First-principles data

- 3C-silicon carbide [No. 216], silicon-site cobalt, 3C polytype, charge -1, spin 2, about D2d symmetry, nucleus: Si with 4 C at 1.88 to 1.89 Å, 6.16 Å from the atom with the most spin, mean of 4 alike: DD-PBE0 on HSE06 geometries (remark: the isotropic part lacks core polarization) ²⁹Si Fermi contact term -0.47 MHz, A$_{dip}$(²⁹Si) (A∥ = A$_{iso}$ + 2A_dip) -0.16 MHz